Simulation summary

Crystal & Space group & Case & Theory & Remark & Result \\
\hline
InTeF & P$\bar{1}$ & - & PET-MAD-S 1.6+D3(BJ) (machine-learned potential) & - & lowest optical phonon at the zone centre (negative if imaginary) 54.38 cm⁻¹ \\
HfSnSe$_{4}$ & P$\bar{3}$m1 & +2% (0001) biaxial strain & PET-OMAD-S+D3(BJ) (machine-learned potential) & - & lowest optical phonon at the zone centre (negative if imaginary) 30.56 cm⁻¹ \\
C$_{24}$H$_{16}$S$_{2}$ & P2$_{1}$/c & P = 2 GPa & HSE06+D3 & - & computed smallest direct gap 2.452 eV; hole mass (harmonic mean over directions) 2.246 m_e \\
In$_{5}$AlP$_{4}$Sb$_{2}$ & P3m1 & - & PET-OMAD-S (machine-learned potential) & - & formation energy -0.1 eV per atom \\
CaLaY$_{2}$Te$_{4}$ & P2/m & -0.8% [001] uniaxial strain & BEEF-vdW & - & volume 32 Å³ per atom \\
FePdSe4 & R-3 & - & PET-OMat-S (machine-learned potential) & - & volume 18 Å³ per atom \\
CrTa$_{4}$NbGe$_{6}$ & P2/m & - & PBEsol+SOC & - & magnetic moment 0.2 μB per atom \\
FeCu$_{3}$C$_{6}$N$_{6}$ & P$\bar{3}$1m & -1.5% (11$\bar{2}$0) biaxial strain & DFT (PBEsol) & - & magnetic moment 0.1 μB per atom \\
MoTe$_{2}$ & - & sheet, ε$_{biax}$ = +3.2% in plane & DFT (r2SCAN) & - & work function 4.9 eV \\
MnFePtCo & Imm2 & - & DFT (PBEsol) & - & volume 12 Å³ per atom \\
In$_{3}$Ga$_{4}$P$_{6}$As & R3m & +1% (0001) biaxial strain & DFT (PBEsol) & - & computed smallest direct gap 0.571 eV \\
YSc$_{2}$AlN$_{4}$ & Cm & - & DFT (PBEsol) & doubtful: the gap is so narrow that the bands may be inverted & hole mass (harmonic mean over directions) 0.472 m_e \\